Ir₄PtAl₅ (110) surface (#123), d_slab = 8.3 Å / MS-B86bl / calculated band gap 0.00 eV
Zn₂ZrGe₂ (100) surface (#63), d_slab = 7.6 Å / r²SCAN+D3(BJ)-ATM / surface energy 1.47 J/m2
GdBiO3 (Cm) / DFT (PBEsol) / mean distance from O to its 3 nearest neighbours 2.248 Å
Zr₅P₂S₄ (#166), C-for-P substitution, site fraction 1/6 / r²SCAN+D3(BJ) / lattice constant a 3.592 Å / lattice constant c 55.75 Å / mean distance from the doped site to its 6 nearest neighbours 2.365 Å / change in volume per atom -1.620 %
Sc₂CuGa₃ (11-20) surface (#156), d_slab = 8.4 Å / DFT (r2SCAN) / density of states within about 0.2 eV of the Fermi level 0.609 states/eV per atom
Ba2RuO2Se2 (C2/m), (010) surface, 4.0 Å film / hybrid DFT (HSE06) / ionization energy 4.26 eV
PtV2Se6 (C2/m) / rVV10 / net moment 0.24 μB/atom
BaMgAu₂Al₂ (#164) / hybrid DFT (HSE06) (remark: doubtful: it includes the strain energy of another functional's geometry) / energy of formation -0.58 eV/atom
Ga₂GeSe (#122) / DFT (r2SCAN) / energy of formation -0.35 eV/atom
ordered Mg₀.₅Hg₀.₅Se (#31), neutral Se vacancy defect (next to 3 Hg and 1 Mg), 32-atom cell, chemical potentials of the pure elements / MACE-MPA-0 (machine-learned potential) / defect formation energy 1.72 eV
Ta₂GaC MAX phase, Zn-for-Ta substitution, site fraction 1/16 / DFT (r2SCAN) / density of states within about 0.4 eV of the Fermi level 0.308 states/eV per atom
V4Cr2Mn3 (P-3m1), (10-10) surface, 13.9 Å film / DFT (r2SCAN) / surface energy 3.60 J/m2